crystal & symmetry & method & result \\
\hline
PtSn$_5$Se$_4$ & I4/mmm & r2SCAN+rVV10 & nearest-neighbour bond length d(Pt–Sn) 2.67 Å; nearest-neighbour bond length d(Sn–Se) 2.89 Å \\
YMgRhAu & F$\bar{4}$3m & r2SCAN & nearest-neighbour bond length d(Mg–Rh) 2.91 Å; nearest-neighbour bond length d(Y–Au) 2.91 Å; nearest-neighbour bond length d(Y–Rh) 2.91 Å \\
La3Co4Si4 & I-43m & r2SCAN & nearest-neighbour bond length d(Co–Si) 2.32 Å; nearest-neighbour bond length d(La–Si) 2.99 Å \\
LaAgAuAl$_2$ & I$\bar{4}$m2 & r2SCAN & d$_{NN}$(Al–Al) 2.60 Å; nearest-neighbour bond length d(Ag–Al) 2.61 Å; nearest-neighbour bond length d(Au–Al) 2.61 Å; nearest-neighbour bond length d(La–Ag) 3.45 Å \\
Y2Ru & P-62m & r2SCAN & nearest-neighbour bond length d(Y–Ru) 2.89 Å \\
AuAsSe & P21/c & r2SCAN+rVV10 & nearest-neighbour bond length d(As–Se) 2.41 Å; nearest-neighbour bond length d(Au–As) 2.47 Å \\
Na$_2$MgCuH$_5$ & Cmc2$_1$ & r2SCAN & nearest-neighbour bond length d(Cu–H) 1.59 Å; nearest-neighbour bond length d(Mg–H) 1.88 Å; nearest-neighbour bond length d(Na–H) 2.32 Å \\
Mg$_2$Pt$_4$Ga$_3$ & Cmce & r2SCAN & nearest-neighbour bond length d(Pt–Ga) 2.46 Å; nearest-neighbour bond length d(Mg–Pt) 2.87 Å \\
Ca$_2$YW$_2$O$_8$(AsO$_4$) & I4$_1$/a & r2SCAN & nearest-neighbour bond length d(As–O) 1.71 Å; nearest-neighbour bond length d(W–O) 1.77 Å; nearest-neighbour bond length d(Y–O) 2.31 Å; nearest-neighbour bond length d(Ca–O) 2.33 Å \\
Ti2Mo2Ni & I4/mmm & r2SCAN & nearest-neighbour bond length d(Ti–Ni) 2.63 Å; d$_{NN}$(Mo–Mo) 2.67 Å \\
Tl$_3$Sn$_2$TaS$_6$ & C2/m & r2SCAN+rVV10 & nearest-neighbour bond length d(Ta–S) 2.47 Å; nearest-neighbour bond length d(Sn–S) 2.79 Å; nearest-neighbour bond length d(Tl–S) 3.08 Å \\
Na$_2$NbI$_6$ & R$\bar{3}$ & r2SCAN+rVV10 & nearest-neighbour bond length d(Nb–I) 2.82 Å; nearest-neighbour bond length d(Na–I) 3.13 Å \\